First-principles data

compound, space group, system, functional, remark, result
gaseous ScCl3(thf), -, name: trichloro(tetrahydrofuran)scandium, binary-encounter-Bethe (BEB) theory on G0W0 levels//ωB97X-D3(BJ), not checked against measurements, total EI cross section (12 eV) 0.454 Å²; total EI cross section (15 eV) 3.72 Å²; total EI cross section (20 eV) 9.51 Å²; total EI cross section (30 eV) 17.7 Å²; total EI cross section (50 eV) 24.4 Å²; total EI cross section (70 eV) 25.7 Å²
Ru(0001) with one fcc-bound H atom per top-layer Ru atom, -, "surface Ru atom (bonded to 3 H and 9 Ru, and to Si of the adsorbate; 0.1 Å above the adsorbate-free surface's top heavy atom) beside intact adsorbed SiH3(NEt2), surface concentration Γ = 0.99 nm⁻²", RPBE ΔSCF on r²SCAN+rVV10 geometries, "its lab check passed, but had no case like this", "Ru 3d5/2 core-level binding energy (CLBE, Fermi-level reference, aligned to one measured peak) 279.75 eV; XPS chemical shift of Ru 3d5/2 from the substrate component -0.25 eV"
"O monovacancy near the interface of Al2O3-capped, In-terminated InAs(001)", -, "4.5 Å into the amorphous Al2O3 from interface 2, the lower cation-terminated (001) face of InAs against Al2O3, at a site bonded to 3 Al", TASK, one site in one model; a metastable level in HSE06; the same calculation in HSE06 missed its lab check, (+1/0) charge transition level above the VBM of InAs 0.46 eV
"wet-etch step in which aqueous HF2⁻ breaks the In-O bond of In(OH)2(H2O)-OZn(OH)(H2O)2 (cluster model of an IGZO- or ITO-type oxide of In, Ga, Zn or Sn)", -, "3 extra explicit H2O, [etchant] = 1 M, incoming ligand coordinates to the metal first", LC-ωPBE-D3(BJ)/SMD//B3LYP-D4, "this method missed its lab check; includes the metal's uptake of water; the metal may hold too few waters; forms with a further bridge, which can be much lower, were left out", G(product complex) − G(separated reactants) at 25 °C -23.3 kJ mol⁻¹
Hf in place of one Ni atom 5.2 Å below the ferromagnetic Ni(100) surface, -, -, rev-vdW-DF2, this method missed its lab check on pure metals, incorporation energy of Hf in place of Ni with respect to crystalline Hf and ferromagnetic crystalline Ni -1.28 eV
an extra La atom in amorphous In2O3, -, Fermi level at mid-gap, r2SCAN meta-GGA, not checked against measurements; a learned potential made the glass, ground-state charge state 3 e
adsorbate-free InP(110), -, "reaction H2O → OH* + H* (dissociative adsorption), slab model with a 1.47 nm² lateral cell", transition-state theory on rev-vdW-DF2//r²SCAN+rVV10, r2SCAN+rVV10 missed its lab check on barriers, "lg(r/s⁻¹) per free surface site, gas → TS, 1 Torr, 100 °C -3.3; lg(r/s⁻¹) per free surface site, gas → TS, 1 Torr, 200 °C -2.1; lg(r/s⁻¹) per free surface site, gas → TS, 1 Torr, 300 °C -1.4; lg(r/s⁻¹) per free surface site, gas → TS, 1 Torr, 400 °C -0.8; log10 of the rate constant in s⁻¹ from the adsorbed state at 100 °C -3.2; log10 of the rate constant in s⁻¹ from the adsorbed state at 200 °C 0.1"
single Sc atom on unsupported 1H-phase WS2 monolayer with one substitutional O at an upper-face S site, -, at the highest point of the minimum-energy path through the sheet, r²SCAN+rVV10, -, nearest-neighbour Sc–W distance 2.46 Å; ΔE_def(sheet) 8.25 eV
4-atom Pd cluster on bare β-Si3N4(0001), -, "lowest-lying isomer found, unreacted with the support", r²SCAN+rVV10, "this method missed its lab check; a much lower form may have been missed; the surface is metastable, as it has a lower form", "energy gain per atom on clustering of isolated adatoms (positive if clustering is favourable) -0.04 eV; reaction energy for cluster(N) → cluster(N−1) + isolated adatom, all adsorbed -0.38 eV; per-atom atomisation energy of the adsorbed cluster into gas-phase atoms, leaving the clean slab 4.30 eV; E_frag (2 + 2 atoms, fragments adsorbed) -0.32 eV"
HfZrO4, Pc, "La on Hf's site next to interstitial H, polar orthorhombic phase, Hf and Zr in alternate (001) planes, charge -2, C1 symmetry, local vibrational mode: the 2nd highest of 3", r2SCAN meta-GGA, -, ν_harm 1154 cm-1; harmonic wavenumber with deuterium substituted for the hydrogen atom of the defect 847 cm-1; harmonic vibrational frequency with ¹⁸O substituted for ¹⁶O at an O site 2.27 Å from the defect H atom 1152 cm-1
"the aqueous cleavage of the Si-C bond of SiF3-C6H5 (a cluster model of a low-k film, as made or after a plasma) by HF", -, "3 further explicit waters, etchant at 1 mol/L, associative path", ωB97M-V/C-PCM//B3LYP-D4, this method missed its lab check, ΔG‡ at 25 °C (maximum rise in G from the reactants or any prior minimum) 119.6 kJ mol⁻¹; common logarithm of the transition-state theory (TST) rate per bond per second in 1 molar etchant at 25 °C -8.2
vapor-phase abstraction reaction of SiH3N(CH3)2 with bromine atoms producing SiH2N(CH3)2 and HBr, -, -, collision-limit rate theory on r²SCAN-D4//ωB97X-D3(BJ), "no saddle was found, and the real rate may be far lower", common logarithm of an upper bound on the second-order rate coefficient in cm³ molecule⁻¹ s⁻¹ at 100 °C in the infinite-pressure limit -9.5; common logarithm of an upper bound on the second-order rate coefficient in cm³ molecule⁻¹ s⁻¹ at 200 °C in the infinite-pressure limit -9.4; common logarithm of an upper bound on the second-order rate coefficient in cm³ molecule⁻¹ s⁻¹ at 300 °C in the infinite-pressure limit -9.4; common logarithm of an upper bound on the second-order rate coefficient in cm³ molecule⁻¹ s⁻¹ at 400 °C in the infinite-pressure limit -9.3